Computed values

| Formula | Symmetry | Case | observed | Method | Result |
|---|---|---|---|---|---|
| ordered In0.25Al0.75Sb | #121 | - | - | HSE06 | theoretical lowest direct band-gap energy E_dir 1.692 eV |
| TlSnI3 | #148 | - | - | LDA | theoretical lowest direct band-gap energy E_dir 1.840 eV |
| KNaSr2Br6 | R3 | - | - | LDA | theoretical lowest direct band-gap energy E_dir 4.525 eV |
| CrSi2 | #70 | biaxially strained by +3% in the (001) plane, cell otherwise fixed | unstrained CrSi2 (P6222): smallest direct gap = 0.67 eV (optical absorption) | revM06 | theoretical lowest direct band-gap energy E_dir 2.396 eV; elastic strain energy 29.10 meV per atom; average of the two in-plane principal stresses (tension taken as positive) 12.94 GPa |
| RbBC | #194 | - | - | HSE06 | theoretical lowest direct band-gap energy E_dir 1.130 eV |
| LaBiO2Se | I4mm | - | - | SCAN+rVV10 | theoretical lowest direct band-gap energy E_dir 1.865 eV |
| SnGeSi4 | Imm2 | - | - | HSE06 | theoretical lowest direct band-gap energy E_dir 0.892 eV |
| Au3VSe4 | P-43m | - | - | PBEsol | theoretical lowest direct band-gap energy E_dir 0.783 eV |
| LuScCu2O4 | #164 | - | - | r²SCAN+D3(BJ) | theoretical lowest direct band-gap energy E_dir 2.722 eV |
| ordered Mg0.5Cd0.25Hg0.25S0.5Se0.5 | #25 | +1.5% (010) biaxial strain | - | DD-r²SCANH+SOC | theoretical lowest direct band-gap energy E_dir 2.518 eV |
| BaSr2Bi2 | P-3m1 | on the lattice of BaSr2Sb2 | - | mTASK | theoretical lowest direct band-gap energy E_dir 1.976 eV |
| CdN6 | C2 | - | - | HSE06 | theoretical lowest direct band-gap energy E_dir 4.158 eV |
| NaBiTi2O6 | #12 | - | Na0.5Bi0.5TiO3 (alloy, R3c): optical gap = 3.03 eV (ceramic, direct-gap Tauc extrapolation, UV-visible Tauc plot) | DD-PBE0 | theoretical lowest direct band-gap energy E_dir 4.731 eV |
| B1 GaN | - | ε_[001] = +2%, uniaxial | unstrained GaN (wurtzite, P63mc): band gap = 3.42 eV | HSE06 | theoretical lowest direct band-gap energy E_dir 3.842 eV |
| Fr5CuO2Po | #123 | ε_[110] = +1.5%, uniaxial | - | LC-ωPBE | theoretical lowest direct band-gap energy E_dir 6.046 eV |
| B2NP | #115 | +2% (001) biaxial strain | - | B3LYP | theoretical lowest direct band-gap energy E_dir 2.182 eV |
| CdPbSeTe | P3m1 | at 4.5 GPa | - | HSE06+D3(BJ) | theoretical lowest direct band-gap energy E_dir 0.629 eV |
| Al4BiAsSb2 | #160 | - | - | SCAN0 | theoretical lowest direct band-gap energy E_dir 1.529 eV |
| KBiO2 | #15 | biaxially strained by +3% in the (010) plane, cell otherwise fixed | - | HSE06 | theoretical lowest direct band-gap energy E_dir 2.764 eV |
| InTaSe4 | #13 | ε_[100] = +2%, uniaxial | - | HISS+SOC | theoretical lowest direct band-gap energy E_dir 0.790 eV |
| CuGa3P2Te2 | #115 | - | - | TASK | theoretical lowest direct band-gap energy E_dir 0.886 eV |
| MgSi2O5 | #63 | lattice fixed to that of MgTi2O5 | - | PBEsol | theoretical lowest direct band-gap energy E_dir 3.070 eV |
| Cu2GaAlS4 | I-42m | - | - | HSE12s | theoretical lowest direct band-gap energy E_dir 2.460 eV |
| Tl3TeCl | #12 | - | - | r²SCAN+rVV10 | theoretical lowest direct band-gap energy E_dir 1.013 eV |